First-principles data

| Compound | Space group | Case | Theory | Remark | Result |
|---|---|---|---|---|---|
| C15 TaV2 | Fd-3m | uniaxially strained by -1% along [001] | DFT-PBEsol | - | D(E) averaged from about 0.2 eV below to about 0.2 eV above E_F 1.471 states/eV per atom; ΔE vs. the undeformed cell 0.510 meV/atom; axial stress under uniaxial loading (tensile positive) -1.304 GPa |
| NbReS4 | P-6m2 | - | DFT-PBE | - | D(E) averaged from about 0.2 eV below to about 0.2 eV above E_F 0.730 states/eV per atom |
| Cr4MnFeB4 | P4/m | - | SevenNet-l3i5 (machine-learned potential) | - | enthalpy of formation -0.48 eV atom⁻¹ |
| MgNi2O4 | Fd-3m | - | DFT-PBEsol | doubtful: the average over energy may be far from the value at the Fermi level itself, and can even change the other way | D(E) averaged from about 0.4 eV below to about 0.4 eV above E_F 0.530 states/eV per atom; spin polarization ratio near the Fermi energy 87.38 % |
| ThAu2Al2 | P4/nmm | - | DFT (r2SCAN) | - | mean atomic volume 20.1 A^3/atom |
| SrPbZr2O6 | Pmm2 | - | DFT-PBE | doubtful | effective mass of electrons 1.24 m_e |
| HfPtSn | F-43m | constrained to the TiPtSn lattice | DFT (LDA) | - | harmonic average of the effective mass of holes over crystal directions 0.412 m_e |
| SnGeSe2 | R-3m | +1% biaxial strain in the (0001) plane | DFT (r2SCAN) | - | ΔE vs. the undeformed cell 1.412 meV/atom; average in-plane normal stress (+ tensile, − compressive) 0.909 GPa |